Calculated properties

| crystal | symmetry | case | measured | functional | remark | average electron effective mass [mₑ] |
|---|---|---|---|---|---|---|
| zinc monoxide (ZnO) | F-43m, No. 216 | at 12 GPa | ZnO (P63mc) at ambient pressure: electron mass = 0.26 m_e (average over directions if wurtzite) | DFT-PBE | - | 0.15 |
| ordered CaTe0.25S0.75 | Pm-3m, No. 221 | - | - | SCAN | - | 0.40 |
| Ga1 N2 Y1 | P-4m2, No. 115 | - | - | DFT (LDA) | - | 0.23 |
| B2 N1 P1 | P-4m2, No. 115 | - | - | rSCAN | - | 0.31 |
| caesium silver antimony chloride double perovskite | Fm-3m, No. 225 | - | - | DFT-r2SCAN | - | 0.36 |
| B1 strontium monosulfide | - | +2.4% uniaxial strain parallel to [111] | - | DFT (LDA) | - | 0.39 |
| cubic BaF2 | Fm-3m | +1.5% uniaxial strain along [110] | - | MS2 | - | 0.50 |
| MgCd2Te3 | P3m1 | - | - | DFT-r2SCAN | - | 0.13 |
| alpha-lithium metaaluminate | - | (11-20) in-plane biaxial strain of -0.8% | - | DFT-r2SCAN | - | 0.53 |
| 3C-SiC | F-43m | at 9 GPa | SiC (cubic, F-43m) at ambient pressure: electron mass = 0.345 m_e (average mass at X valley) | DFT-PBE | - | 0.29 |
| vacancy-ordered double perovskite cesium hexachlorostannate(IV) | - | - | - | GLLB-SC | - | 0.72 |
| ringwoodite (dimagnesium silicate) | - | +1.6% uniaxial strain parallel to [001] | - | WC | - | 0.37 |
| zinc-blende boron monophosphide | F-43m, No. 216 | - | electron mass = 0.67 m_e (zincblende, 300 K) | DFT-PBEsol | - | 0.31 |
| InB3P4 | P-43m | - | - | BLYP | doubtful: the gap is so narrow that the bands may be inverted | 0.29 |
| fluorite cadmium difluoride | - | (001) in-plane biaxial strain of +0.8% | unstrained CdF2 (Fm-3m): electron mass = 0.4 m_e | DFT (LDA) | - | 0.36 |
| ordered Cd0.5Zn0.5S | P-4m2, No. 115 | at 0.5 GPa | - | DFT (LDA) | - | 0.13 |